Calculated properties

Formula; Space group; Case; Theory; Remark; Result; lab value
HfO8Si2Th; #119; (100)-oriented surface, film thickness 10.3 Å; r2SCAN+rVV10; -; CBM depth below vacuum 2.59 eV; -
ordered AlP0.375As0.625; #160; neutral Al-site vacancy (V_Al) (site 8 of 8), periodic cell with 48 atoms; LAK; doubtful: the moment doesn't fit the electron count, so bands are partly filled on this k-mesh; "computed largest eigenvalue gap in the neighborhood of the Fermi level 0.937 eV; computed HOMO-LUMO energy gap ΔE_HL 0.000 eV"; -
ordered SrSe0.5S0.5; #123; (110)-oriented surface, film thickness 9.3 Å; PET-OMat-S (machine-learned potential); -; surface formation energy 0.35 J m⁻²; -
Te2W; -; W-site Mo (Mo_W) in a sheet, 1 out of 12; PET-OMat-S (machine-learned potential); -; substitutional energy -0.61 eV; -
theta-Al2O3; -; (100)-oriented surface, film thickness 5.7 Å; SevenNet-l3i5 (machine-learned potential); -; surface formation energy 0.59 J m⁻²; Al2O3 (phase not stated): mean surface energy = 0.905 J/m² (polycrystal)
CoMnP; #62; -; WC; -; "average DOS within approximately ±0.4 eV of the Fermi level 0.549 states/eV per atom; near-E_F spin polarization -13.55 %; largest local spin magnetic moment μ_spin 2.551 μB"; -
Cs3F2H; #71; -; GGA-PBEsol; without LO-TO splitting; highest optical phonon frequency at Γ 587 1/cm; -
LuORbS; #160; -; GGA-PBE; -; m_e* 0.36 mₑ; -
molybdenite (MoS2); #194; Mo-site Sc (Sc_Mo), +0.75% biaxial strain in the (0001) plane, 1/8 doping; PBE+D3(BJ); doubtful; "total spin magnetic moment of the cell 0.156 μB; largest local spin magnetic moment μ_spin 0.022 μB"; -
Al5CoNi4; #123; -; SevenNet-0 (machine-learned potential); -; average volume per atom 11.9 Å³ per atom; -
corundum-type In2O3; R-3c; (10-11) surface, 4.6 Å film; GGA-PBE; -; valence band maximum below the vacuum level 5.86 eV; In2O3 (Ia-3): ionisation energy = 8.15 eV
NaIO2F2; Cmcm; Hg substituting for Na, 1 in 4; r²SCAN; doubtful; total spin magnetic moment of the cell 1 μB; -
Ga2AlAsSb2; Imm2; (010) surface, 4.3 Å film; HSE06; -; CBM depth below vacuum 3.60 eV; -
CuAu-ordered AlGaAs2; P-4m2; neutral As-on-Ga antisite, 32-atom cell, from the pure elements; MACE-MPA-0 (machine-learned potential); -; formation energy E_f 1.53 eV; -
L11 CuPt; -; -; WC; -; "average DOS within approximately ±0.2 eV of the Fermi level 0.440 states/eV per atom; average v_F 7.244 10⁵ m/s"; -
O2Si; -; (0001) film, thickness of about 7 Å, with substitution of the outermost O by S; rSCAN; -; valence band maximum below the vacuum level 7.51 eV; -